DFT results

r2SCAN+rVV10 predicts that β-Si3N4(0001) (6.0 NH2/nm², 6.0 NH/nm²) after Br substitution of 0.7 NH2/nm² (periodic surface cell, 1.50 nm² in area) (remark: from a provisional projection) has a mean ICOHP of the intact back bonds to N before the modification (surface Si bonded to 1 Br of the added atoms) of -8.21 eV and a mean ICOHP of the intact back bonds to N after the modification (surface Si bonded to 1 Br of the added atoms) of -8.33 eV.